First-principles data

## sodium metasilicate (Na2SiO3) [Cmc21], Na interstitial
DFT-r2SCAN results
binding energy for single-Na insertion: -2.65 eV
single-Na insertion potential: -2.65 V
excess volume of the cell with one added Na atom over the pristine cell: 21.0 Å^3
net cell magnetic moment change ΔM for one added Na atom: 0.00 μ_B